Calculated properties

| compound | space group | case | theory | remark | result |
|---|---|---|---|---|---|
| Ga2AgSe4 | No. 82 | gallium-site cadmium (CdGa) (site 2 of 2), 1 of 10 replaced | TM | doubtful: it includes the strain energy of another functional's geometry | ΔE_sub 1.11 eV |
| FeMn5 | No. 1 | - | DFT-r2SCAN | - | average volume per atom 10.3 Å³ per atom |
| Sn3VS3Se5 | No. 6 | ultrathin sheet, 1 monolayer | HSEsol | - | maximum spin magnetic moment on a single atom 1.185 μ_B |
| bcc Nb | - | antimony on a lattice site (SbNb), 1 of 54 replaced | optB88-vdW | doubtful: it includes the strain energy of another functional's geometry | ΔE_sub -0.59 eV |
| CaSrF2 | No. 166 | - | HISS | - | polycrystalline shear modulus in the Voigt-Reuss-Hill approximation 22.66 GPa; Hill Young's modulus EH 58.20 GPa; single-crystal elastic constant C11 76.45 GPa; single-crystal elastic constant C12 31.64 GPa; single-crystal elastic constant C13 27.75 GPa; single-crystal elastic constant C33 77.61 GPa |
| Sn4SbP2 | No. 166 | tin-site indium (InSn) (6-fold site), 1 of 16 replaced | r2SCAN+rVV10 | doubtful | electronic DOS in a window of about ±0.4 eV centered on the Fermi energy 0.346 states/eV per atom |
| Ni2SrGe | No. 194 | neutral native strontium interstitial (Sr_i), 32-atom cell, μi = μi(pure element) | OFR2 | doubtful: it includes the strain energy of another functional's geometry | E_f 2.99 eV |
| Al5RhTi | No. 123 | neutral missing titanium atom (VTi), simulation box of 28 atoms | DFT-PBEsol | - | electronic DOS in a window of about ±0.4 eV centered on the Fermi energy 0.372 states/eV per atom |
| (100) Al2GaV5 surface | No. 139 | 3.7 Å thick film | BEEF-vdW | - | electron work function 4.48 eV |
| SnInNi3S2 | No. 166 | neutral tin-on-indium antisite (SnIn), simulation box of 28 atoms | PBEsol+DMFT | - | maximum dynamically screened moment of a d shell in the paramagnetic state 0.069 μ_B; largest unscreened (instantaneous) d-shell local moment 0.982 μ_B |
| (100) AlNiCoRu surface | No. 119 | 7.2 Å thick film | DFT-HSE06 | doubtful | electron work function 4.46 eV |
| (100) HfSr2Te4 surface | No. 55 | 8.2 Å thick film | DFT (LDA) | - | conduction band minimum below the vacuum level 3.83 eV |
| MoZrO5 | No. 15 | - | DFT-PBEsol | doubtful: it relaxed to a cell whose proportions differ from the given one's by over 8% | polycrystalline shear modulus in the Voigt-Reuss-Hill approximation 20.75 GPa; Hill Young's modulus EH 52.28 GPa; Hill-averaged Poisson ratio 0.260 |
| Rh3ScB4 | No. 176 | neutral missing scandium atom (VSc), simulation box of 32 atoms | HSEsol | - | electronic DOS in a window of about ±0.4 eV centered on the Fermi energy 0.205 states/eV per atom |
| CdPb2O2I2 | No. 12 | ultrathin sheet, 1 monolayer | DFT (LDA) | - | CBM effective mass 0.36 m_0 |
| ScAu3 | Pmmn | (001) surface, 5.0 Å film | DFT (LDA) | doubtful: it includes the strain energy of another functional's geometry | surface energy γ 1.25 J/m² |
| (110) RuTaTi4 surface | No. 12 | 11.6 Å thick film | DFT-r2SCAN | - | surface energy γ 2.28 J/m² |
| TiSiC2 | No. 186 | silicon-site antimony (SbSi), 1 of 8 replaced | DFT-PBEsol | - | ΔE_sub 2.71 eV |
| HgZn4SeTe4 | R3m | - | DFT-PBEsol | - | polycrystalline shear modulus in the Voigt-Reuss-Hill approximation 21.04 GPa; Hill Young's modulus EH 55.30 GPa; single-crystal elastic constant C11 80.28 GPa; single-crystal elastic constant C12 34.59 GPa; single-crystal elastic constant C13 31.25 GPa; single-crystal elastic constant C33 92.46 GPa |
| (10-10) Al3NiPt2Hf3 surface | No. 189 | 6.1 Å thick film | DFT-r2SCAN | - | surface energy γ 2.23 J/m² |
| YAlO3 | Pmc21 | (110) surface, 11.8 Å film | DFT-PBEsol | - | conduction band minimum below the vacuum level 2.34 eV |
| Ga8TeSe4S3 | No. 156 | - | DD-r2SCANH | - | computed maximum gap around the Fermi energy 1.478 eV; computed energy gap between occupied and unoccupied states 1.478 eV |
| (100) AgScSe2 surface | No. 19 | 4.0 Å thick film | DFT-r2SCAN | - | surface energy γ 0.28 J/m² |
| (001) TiSiGe surface | No. 13 | 8.4 Å thick film | DFT-r2SCAN | - | electron work function 4.38 eV |
| Al3Co3Ti2 | No. 99 | aluminum-site zinc (ZnAl) (12-fold site), 1 of 12 replaced | DFT-r2SCAN | - | a-axis lattice constant 3.757 Å; unit-cell edge length c 7.423 Å; average nearest-neighbor distance at the 12-coordinate dopant site 2.739 Å; change in average atomic volume -0.245 % |
| MoCo3Si5 | P3m1 | - | DFT-PBEsol | without LO-TO splitting | top zone-centre optical mode 405 cm⁻¹ |
| PtLi2Br6 | No. 162 | ultrathin sheet, 2-layer slab | HSE06+D3 | - | computed minimum direct band gap 3.075 eV |
| Ni5Pd3B4 | Cm | - | DFT-r2SCAN | - | electronic DOS in a window of about ±0.4 eV centered on the Fermi energy 0.426 states/eV per atom |
| (110) CoRu4Ta2Ti3 surface | No. 99 | 6.4 Å thick film | DFT-PBEsol | - | electronic DOS in a window of about ±0.2 eV centered on the Fermi energy 0.829 states/eV per atom |
| (110) AuNb surface | No. 123 | 12.0 Å thick film | rev-vdW-DF2 | doubtful: it includes the strain energy of another functional's geometry | surface energy γ 2.04 J/m² |
| AuTi | No. 123 | titanium-site hafnium (HfTi), 1 of 16 replaced | DFT-r2SCAN | - | electronic DOS in a window of about ±0.4 eV centered on the Fermi energy 1.162 states/eV per atom |
| (001) LiRbBr2 surface | No. 71 | 7.7 Å thick film | DFT-HSE06 | - | average nearest-neighbor distance ⟨dNN⟩ 2.769 Å; separation of the film's two opposite outermost atomic planes 5.842 Å; minimum distance between any two atoms 2.510 Å |